{"compound": "the reaction SiH(CH3)3* → Si(CH3)3* + H* on Mo(110) precovered with 10.7 F per nm²", "system": "1.12 nm² cell", "method": "RPBE//rev-vdW-DF2", "remark": "the layer has a lower arrangement that the search missed; the layer rearranges into a higher form than its reference, and a lower one may exist; the clean surface's value is doubtful; it binds differently on the clean surface", "transition-state destabilisation relative to the clean surface, both energies referenced to the gas (positive = less stable) [eV]": -0.63}
{"compound": "the reaction Ni(CH2CHCH2)(Cp)* → Ni(CH2CHCH)(Cp)* + H* on Ni/Si-terminated NiSi(111) precovered with 4.3 I per nm²", "system": "1.16 nm² cell", "method": "rev-vdW-DF2", "remark": "this method missed its lab check on clean surfaces' barriers; the layer rearranges into a higher form than its reference, and a lower one may exist; the clean surface was searched harder than the layer; it binds differently on the clean surface", "transition-state destabilisation relative to the clean surface, both energies referenced to the gas (positive = less stable) [eV]": 0.88}
{"compound": "H2O(ads) → OH(ads) + H(ads) on MeCp-covered Rh(111) (1.9 MeCp/nm²)", "system": "slab area 1.57 × 10⁻¹⁴ cm² per cell", "method": "r²SCAN+rVV10//rev-vdW-DF2", "remark": "the same calculation in rev-vdW-DF2 missed its lab check on clean surfaces' barriers; the slab's lower magnetic state isn't used; it binds differently on the clean surface; the clean surface's cell may differ in width", "transition-state destabilisation relative to the clean surface, both energies referenced to the gas (positive = less stable) [eV]": -0.08}
{"compound": "SiH2I2* dissociation into SiHI2* and H* on Si-terminated Mo3Si(110) with 5.9 preadsorbed I atoms per nm²", "system": "slab area 1.35 × 10⁻¹⁴ cm² per cell", "method": "RPBE//rev-vdW-DF2", "remark": "the layer rearranges into a higher form than its reference, and a lower one may exist; it binds differently on the clean surface", "transition-state destabilisation relative to the clean surface, both energies referenced to the gas (positive = less stable) [eV]": 3.10}